DFT results

A (110)-oriented surface of half-Heusler TiCoAs (TiCoAs termination above TiCoAs, from the bulk band edges) was studied in hybrid DFT (HSE06), where its ionization potential (IP) equals 4.57 eV. A (001)-oriented surface of Mg₂WO₅ (Cmcm) (Mg termination above O) was studied in DFT (r2SCAN), where its surface energy σ equals 0.74 J m⁻². The (100) surface of C (Fd-3m) (ending in C over C) was studied in DFT (r2SCAN), where its surface energy σ equals 5.18 J m⁻². In experiments on C (diamond, Fd-3m), the surface energy is 5 J/m² (freshly cleaved, rounded value). Within hybrid DFT (HSE06), H at an interstitial site adjacent to C at the O position in monoclinic HfO₂ (P2₁/c) is found to have a (1+/3+) transition level above the valence band of 2.54 eV, a (1+/3+) transition level below the conduction band of 3.15 eV, a (1-/1+) transition level above the valence band of 2.87 eV, a (1-/1+) transition level below the conduction band of 2.81 eV, a (3-/1-) transition level above the valence band of 5.11 eV and a (3-/1-) transition level below the conduction band of 0.58 eV. Within r²SCAN with HSE06 band edges, O vacancy in Ga3AlO6 (P-1) (site 2i at 0.23 0.33 0.39, in the growth that favours it most) (remark: further charges may be stable) is found to have a defect formation energy of the +2 charge state for EF at the valence band edge of -3.92 eV, a defect formation energy of the +1 charge state for EF at the valence band edge of -0.91 eV and a defect formation energy of the 0 charge state for EF at the valence band edge of 1.66 eV. A (102̄)-oriented surface of alpha-CaAlF₅ (C2/c) (F termination above CaAlF₃, from the bulk band edges) was studied in DFT (r2SCAN), where its ionization potential (IP) equals 8.57 eV. Mn at the Sn position in Ag₂MgSnS₄ (I4̄) was studied in DD-RSH-CAM, where its (1-/0) acceptor level above the valence band equals 0.70 eV, its (1-/0) acceptor level below the conduction band equals 1.84 eV, its (2-/1-) double acceptor level above the valence band equals 1.33 eV and its (2-/1-) double acceptor level below the conduction band equals 1.21 eV. Within hybrid DFT (HSE06), a Zn vacancy defect adjacent to a S vacancy defect in zinc blende ZnS (F4̄3m) (remark: the host may rearrange around v_S–v_Zn(+2)) is found to have a binding energy of the complex (Vac_S•• + Vac_Zn× ⇌ (Vac_S–Vac_Zn)••, > 0 is attractive) of 1.14 eV. Interstitial Te in In₂Te₂Se (Cc) was studied in r²SCAN+rVV10 with HSE06 band edges, where its PL band width W(300 K) for electron capture by the +1 state equals 0.26 eV. Within r²SCAN+rVV10 with HSE06 band edges, interstitial Sb in BaMg₂Sb₂ (P3̄m1) is found to have an unpaired-spin count for q = +3 of 0.00, an unpaired-spin count for q = +2 of 1, an unpaired-spin count for q = +1 of 0.00 and an unpaired-spin count for q = 0 of 1. Tl at the Pb position in PbAs₂O₆ (P3̄1m) (in the growth that favours it most) was studied in r²SCAN with HSE06 band edges, where its formation energy with the Fermi level at midgap equals 0.19 eV. Interstitial V in LaVO4 (P21/c) was studied in r²SCAN with HSE06 band edges, where its PL FWHM (300 K, hole capture, initial charge +2) equals 0.61 eV.